crystal; space group; case; theory; specific surface energy [J m⁻²]
Sn₂Ir₁₁RhSc₂B₂; P4mm, no. 99; (103) facet; r2SCAN meta-GGA; 2.3
Cr₅CuS₈; I4̄m2, no. 119; (103) facet; r2SCAN meta-GGA; 0.8
Pt₃₅Pd₄Mg; I4/m, no. 87; (100) facet; r2SCAN meta-GGA; 2.1
TeO₃; Fd3̄m, no. 227; (100) facet; r2SCAN meta-GGA; 1.0
YCoSi2; P21/m; (013) surface; r2SCAN meta-GGA; 1.6
Mn₂Ti₄Mg; I4/mmm, no. 139; (001) facet; r2SCAN meta-GGA; 1.3
Cu₂TlAsS₄; I4̄2m, no. 121; (110) facet; r2SCAN+rVV10; 0.3
Hf₂Se₃; Fddd, no. 70; (013) facet; r2SCAN meta-GGA; 0.5